compound; case; theory; remark; result
gas-phase reaction SiMe3(CF3) → SiMe2(CF3) + Me; -; a collision-limit estimate on ωB97M-V//PBE0-D3(BJ); not checked against measurements; "log10 of an upper bound on the high-pressure rate constant in s⁻¹ at 200 °C -25.2; log10 of an upper bound on the high-pressure rate constant in s⁻¹ at 300 °C -17.5; log10 of an upper bound on the high-pressure rate constant in s⁻¹ at 400 °C -12.1"
clean (110) surface of molybdenum; "MoCl5 adsorbed on a full inhibitor layer of 1-hexyne (bound by BuCCH → C6H9* + ½ H2; 5.9 per nm²), less one molecule per cell,, 1.54 nm² slab cell, gas phase at 10 Pa"; transition-state theory on r²SCAN+rVV10; "not checked against measurements; it binds more strongly between the inhibitors; the adsorbed precursor is ionized, so this holds only at about one per cell; with estimated vibrations"; log10 of the equilibrium fractional coverage by the intact molecule at 400 °C, ignoring reactions -3.3